Calculated properties

We ran DFT (r2SCAN) on Ti6SiN4 (Cmcm) and found that its magnetic moment per atom is 0.00 Bohr magnetons per atom.
We ran DFT (r2SCAN) on tetragonal Fe2Ir4MgSc (P4/mmm) and found that its magnetic moment per atom is 1.13 Bohr magnetons per atom.
We ran DFT (r2SCAN) on cubic KNaO6Ta2 (Fm-3m) and found that its magnetic moment per atom is 0.00 Bohr magnetons per atom.
We ran HSE06+D3 on monoclinic CdGeHgS4 (Pc) and found that its magnetic moment per atom is 0.00 Bohr magnetons per atom.
When orthorhombic Dy2HNi4 (Imm2) is calculated with DFT (r2SCAN) (remark: 4f moments left out), the magnetic moment per atom is 0.00 Bohr magnetons per atom.
When tetragonal Ba7Nb4O24RbSc4 (P-4m2) is calculated with DFT (r2SCAN) (remark: the magnetic order is undecided), the magnetic moment per atom is 0.02 Bohr magnetons per atom.
We ran DFT (r2SCAN) on monoclinic Fe7InPbS32Sc15 (Cm) (remark: the magnetic order is undecided) and found that its magnetic moment per atom is 0.07 Bohr magnetons per atom.
We ran DFT (r2SCAN) on monoclinic In4Mo5Nb7O24 (P2_1/m) and found that its magnetic moment per atom is 0.00 Bohr magnetons per atom.
We ran hybrid DFT (HSE06) on tetragonal InO4P (I4_1/amd) and found that its magnetic moment per atom is 0.00 Bohr magnetons per atom.
We ran r2SCAN+rVV10 on K2ZnZrSe3S (Cm) and found that its magnetic moment per atom is 0.00 Bohr magnetons per atom.
When trigonal RbS3Zr2 (P-3m1) is calculated with DFT (r2SCAN), the magnetic moment per atom is 0.00 Bohr magnetons per atom.
When CsRu2Sb2 (I4/mmm) is calculated with r2SCAN+rVV10, the magnetic moment per atom is 0.00 Bohr magnetons per atom.
We ran DFT (r2SCAN) on tetragonal AsCsGe2Rh4 (P4/nmm) and found that its magnetic moment per atom is 0.00 Bohr magnetons per atom.
We ran DFT (r2SCAN) on tetragonal NbOs (P4/mmm) and found that its magnetic moment per atom is 0.00 Bohr magnetons per atom.
We ran DFT (r2SCAN) on Zr6Co16Ge7 (Fm-3m) and found that its magnetic moment per atom is 0.00 Bohr magnetons per atom.
We ran DFT (r2SCAN) on tetragonal As7Pa3Y4 (I4/mmm) (remark: the magnetic order is undecided) and found that its magnetic moment per atom is 0.10 Bohr magnetons per atom.
We ran hybrid DFT (HSE06) on orthorhombic K4OS (Pnna) and found that its magnetic moment per atom is 0.00 Bohr magnetons per atom.
When orthorhombic Au2Li (Cmcm) is calculated with DFT (r2SCAN), the magnetic moment per atom is 0.00 Bohr magnetons per atom.
When Pd5Be4Se (I4/mmm) is calculated with DFT (PBEsol), the magnetic moment per atom is 0.00 Bohr magnetons per atom.
We ran optB88-vdW on Ta8Nb8InSe6S (P4mm) and found that its magnetic moment per atom is 0.00 Bohr magnetons per atom.
We ran HSEsol on trigonal BaHLuO2 (P3_1) and found that its magnetic moment per atom is 0.00 Bohr magnetons per atom.
We ran r2SCAN+U on orthorhombic O16Sn9Ti3 (C222) and found that its magnetic moment per atom is 0.00 Bohr magnetons per atom.
When Mn3Ir5 (Cmmm) is calculated with DFT (r2SCAN), the magnetic moment per atom is 0.26 Bohr magnetons per atom.
When monoclinic Na2NiO4Zn (C2/c) is calculated with DFT (r2SCAN), the magnetic moment per atom is 0.00 Bohr magnetons per atom.